amorphous Si3N4 with 4.3 F and 4.3 NH per nm², band of the bend of NH bonded to two Si (mixed with the antisymmetric Si-N stretch of NH bonded to two Si; the higher in wavenumber of 2 such; 4 modes per cell), 1.2 nm² cell
functional: r²SCAN+rVV10
remark: such values missed their lab check in r2SCAN+rVV10; one small patch, and a learned potential made the glass
harmonic vibrational frequency (intensity-weighted average): 1113 cm⁻¹

4H-SiC (space group P63mc), interstitial C next to interstitial H, 4H polytype, charge -1, C1 symmetry, local vibrational mode: the 5th highest of 7 found about its light atoms, mainly a stretch of Si-C
functional: r²SCAN
remark: further local modes may be missing
harmonic wavenumber: 1039 cm⁻¹
harmonic frequency with ¹³C substituted for ¹²C at the defect C atom: 1031 cm⁻¹
harmonic vibrational frequency with carbon-13 substituted for carbon-12 at a neighboring site 1.46 Å from the defect's carbon atom: 1023 cm⁻¹

clean Si(001)-(2×1) surface, band of the symmetric stretch of H bonded to Ge and Si (one mode per cell) at the reacting site after the step Ge2H6(g) → Ge2H5* + H* (at neighbouring atoms of two dimers in one row (bare Si and bare Si)), supercell cross-section 2.4 nm²
functional: rev-vdW-DF2
remark: the product may have lower forms
harmonic wavenumber: 906 cm⁻¹

hydroxylated monoclinic ZrO2(-111) slab carrying 4.5 bridging OH groups per square nanometer, band of the bend of OH bonded to two Zr (the lower in wavenumber of 2 such; one mode per cell) at the reacting site before the step O-H* + MoO2Cl2 → O-MoO2Cl* + HCl, supercell cross-section 1.3 nm²
functional: rev-vdW-DF2
remark: such values missed their lab check in r2SCAN+rVV10
harmonic wavenumber: 700 cm⁻¹

a-SiO2 terminated by OH at an areal density of 4.1 nm⁻², band of the scissor of SiH2 bonded to I and O (one mode per cell) at the reacting site after the step O-H* + SiH2I2 → O-SiH2I* + HI, supercell cross-section 1.5 nm²
functional: rev-vdW-DF2
remark: such values missed their lab check in r2SCAN+rVV10; one small patch, and a learned potential made the glass; the product may have lower forms
harmonic wavenumber: 923 cm⁻¹

diamond (carbon), defect pair of a H interstitial defect and a C interstitial, charge +1, Cs symmetry, local vibrational mode: the 3rd highest of 6 found about its light atoms, a bend or wag of H across its bond to C
functional: RPBE at r²SCAN's lattice
harmonic wavenumber: 1786 cm⁻¹

gaseous ZrO(OH), name: hydroxooxozirconium
functional: ωB97X-D3(BJ)
harmonic frequency 1 of 6 (lowest to highest): 206 cm⁻¹
harmonic frequency 2 of 6 (lowest to highest): 489 cm⁻¹
harmonic frequency 3 of 6 (lowest to highest): 500 cm⁻¹
harmonic frequency 4 of 6 (lowest to highest): 690 cm⁻¹
harmonic frequency 5 of 6 (lowest to highest): 989 cm⁻¹
harmonic frequency 6 of 6 (lowest to highest): 3949 cm⁻¹

baddeleyite-type hafnium oxide, defect pair of a Sr atom occupying a Hf lattice site and a C atom occupying an O lattice site, charge +2, at a 3-fold site of O, C1 symmetry, local vibrational mode: the 2nd highest of 3, mainly a stretch of O-C
functional: PBEsol at r²SCAN's lattice
remark: its lab check passed, but had no case like this
harmonic wavenumber: 1086 cm⁻¹

hydroxylated (111) surface of bixbyite In2O3 with a bridging OH density of 3.4 nm⁻², band of the bend of OH bonded to three In (the lower in wavenumber of 2 such; one mode per cell) at the reacting site after the step O-H* + MoO2Cl2 → O-MoO2Cl* + HCl, supercell cross-section 1.8 nm²
functional: rev-vdW-DF2
remark: such values missed their lab check in r2SCAN+rVV10; the product may have lower forms
harmonic wavenumber: 565 cm⁻¹

AlN(10-10) surface with each top-layer Al capped by one NH2 and each top-layer N by one H, band of the bend of NH bonded to three Al (the lower in wavenumber of 2 such; one mode per cell) at the reacting site after the step N-H* + MoO2Cl2 → N-MoO2Cl* + HCl, supercell cross-section 0.9 nm²
functional: r²SCAN+rVV10
remark: the product may have lower forms
harmonic wavenumber: 974 cm⁻¹

β-Ga2O3 (space group C2/m), C on O's site next to interstitial H, charge +1, at a 3-fold site of O, C1 symmetry, local vibrational mode: the highest of 4, mainly a stretch of O-H
functional: PBEsol at r²SCAN's lattice
remark: rough, as the stretch pulls hard on its neighbours
harmonic wavenumber for a supercell of 80 lattice sites with single-k-point sampling: 1903 cm⁻¹

gaseous AlBr2I, name: dibromoiodoaluminium
functional: ωB97X-D3(BJ)
harmonic frequency 1 of 6 (lowest to highest): 78 cm⁻¹
harmonic frequency 2 of 6 (lowest to highest): 86 cm⁻¹
harmonic frequency 3 of 6 (lowest to highest): 164 cm⁻¹
harmonic frequency 4 of 6 (lowest to highest): 215 cm⁻¹
harmonic frequency 5 of 6 (lowest to highest): 492 cm⁻¹
harmonic frequency 6 of 6 (lowest to highest): 521 cm⁻¹

α-Al2O3(0001) (hydroxylated, bridging OH: 15.3 nm⁻²), band of the antisymmetric Si-C stretch of CH3 bonded to Si (mixed with the rock of CH3 bonded to Si; 2 modes per cell) at the reacting site after the step O-H* + SiMe3(NMe2) → O-SiMe3* + HNMe2, supercell cross-section 1.4 nm²
functional: r²SCAN+rVV10
remark: such values missed their lab check in r2SCAN+rVV10; the product may have lower forms
harmonic vibrational frequency (intensity-weighted average): 659 cm⁻¹

gaseous MnO2Cl⁻, quartet, anion of: chlorodioxomanganese
functional: ωB97X-D3(BJ)
remark: a ground state's spin is unsure
harmonic frequency 1 of 6 (lowest to highest): 166 cm⁻¹
harmonic frequency 2 of 6 (lowest to highest): 173 cm⁻¹
harmonic frequency 3 of 6 (lowest to highest): 279 cm⁻¹
harmonic frequency 4 of 6 (lowest to highest): 401 cm⁻¹
harmonic frequency 5 of 6 (lowest to highest): 965 cm⁻¹
harmonic frequency 6 of 6 (lowest to highest): 980 cm⁻¹

hydroxylated rutile SnO2(110), with 4.7 terminal OH and 4.7 bridging OH per nm², band of the torsion of OH bonded to Sn (3 modes per cell), 1.3 nm² cell
functional: r²SCAN+rVV10
remark: such values missed their lab check in r2SCAN+rVV10
harmonic vibrational frequency (intensity-weighted average): 575 cm⁻¹
harmonic freq. (deuterated, H → D): 427 cm⁻¹

OH/H-terminated Ge(100)-(2×1) (one of each per dimer, all OH on the same side of the dimer row), band of the bend of OH bonded to Ge and Hf (the lower in wavenumber of 2 such; one mode per cell) at the reacting site after the step O-H* + HfCl4 → O-HfCl3* + HCl, supercell cross-section 1.3 nm²
functional: r²SCAN+rVV10
remark: the product may have lower forms
harmonic wavenumber: 575 cm⁻¹
harmonic freq. (deuterated, H → D): 433 cm⁻¹

zinc-blende indium phosphide, defect pair of a Si atom occupying an In lattice site and a P-on-In antisite, charge +1, Cs symmetry, local vibrational mode: the 7th highest of 10 found about its light atoms, in a phonon gap
functional: r²SCAN
remark: its lab check passed, but had no case like this; the defect has a further local mode, which wasn't calculated; further local modes may be missing
harmonic wavenumber: 215 cm⁻¹
wavenumber ν̃ in the harmonic approximation (Si-30 replacing Si-28 on the defect's Si site): 214 cm⁻¹

clean Si0.75Ge0.25(001)-2×1, band of the bend of SiH bonded to Ge and two Si (2 modes per cell) at the reacting site after the step SiH4(g) → SiH3* + H* (at the two atoms of one dimer (bare Si and bare Si)), 2.4 nm² cell
functional: PBEsol
remark: the product may have lower forms
harmonic vibrational frequency (intensity-weighted average): 580 cm⁻¹

rutile (titanium dioxide), defect pair of a H interstitial defect and an O monovacancy, charge +1, C2v symmetry, local vibrational mode: the highest of 2
functional: r²SCAN
remark: the perfect host has unstable modes in r2SCAN; the H fills the vacancy
harmonic wavenumber: 1170 cm⁻¹
harmonic wavenumber for a supercell of 78 lattice sites with single-k-point sampling: 1144 cm⁻¹
wavenumber ν̃ in the harmonic approximation for ²H on the defect's H site: 877 cm⁻¹

H-saturated Si0.5Ge0.5(100)-(2×1) with one H per dimerized surface atom, band of the rock of CH3 bonded to N (mixed with the antisymmetric deformation of CH3 bonded to N; the highest in wavenumber of 3 such; 3 modes per cell) at the reacting site after the step Si-H* + Hf(NMe2)4 → Si-Hf(NMe2)3* + HNMe2, supercell cross-section 1.2 nm²
functional: r²SCAN+rVV10
remark: one random arrangement of the alloy; the product may have lower forms
harmonic vibrational frequency (intensity-weighted average): 1283 cm⁻¹

ordered Hf0.5Zr0.5O2 (space group Pc, no. 7), defect pair of a H interstitial defect and a F atom occupying an O lattice site, polar orthorhombic phase, Hf and Zr in alternate (001) planes, charge -2, at a 3-fold site of O, C1 symmetry, local vibrational mode: the 2nd highest of 3
functional: PBEsol at r²SCAN's lattice
harmonic wavenumber for a supercell of 96 lattice sites with single-k-point sampling: 1262 cm⁻¹

cubic gallium phosphide, defect pair of a Zn atom occupying a Ga lattice site and an O atom occupying a P lattice site, charge 0, C3v symmetry, local vibrational mode: the 2nd highest of 2, in a phonon gap
functional: RPBE at r²SCAN's lattice
remark: its lab check passed, but had no case like this
harmonic wavenumber for a supercell of 64 lattice sites with single-k-point sampling: 269 cm⁻¹

W(110), with half a layer of O in threefold hollows (2×1), band of the symmetric W-O stretch of O bonded to three W (8 modes per cell), supercell cross-section 1.1 nm²
functional: rev-vdW-DF2
remark: such values missed their lab check in r2SCAN+rVV10
harmonic vibrational frequency (intensity-weighted average): 582 cm⁻¹

2H-MoS2 (space group P63/mmc), interstitial H, 2H polytype, at the measured lattice, charge 0, Cs symmetry, local vibrational mode: the 3rd highest of 3, a bend or wag of H across its bond to S
functional: RPBE
harmonic wavenumber: 475 cm⁻¹